Computed values

With rVV10, we obtain for CClF₃ (chlorotrifluoromethane) in Cmc2₁, no. 36 (under an applied pressure of 8 GPa) a theoretical lowest direct band-gap energy E_dir of 6.350 eV.